First-principles data

Na2NiTiO4 (No. 57) by r²SCAN+U → mean atomic volume 10.5 Å^3/atom
ordered Mg0.5Zn0.5Te (No. 33) by HSE06 → mean atomic volume 31.4 Å^3/atom
LaAlN2 (No. 19) by PBEsol → mean atomic volume 14.5 Å^3/atom
Rb6Sn2O7 (No. 4) by r2SCAN → mean atomic volume 22.7 Å^3/atom
Li2Y4Sc2N7 (No. 166) by r2SCAN → mean atomic volume 12.7 Å^3/atom
Li5MgB5 (No. 187) by r2SCAN → mean atomic volume 10.1 Å^3/atom
NiMn5N5 (No. 12) by r2SCAN → mean atomic volume 9.6 Å^3/atom
LiAlW4Si7N16 (No. 166) by r2SCAN → mean atomic volume 10.5 Å^3/atom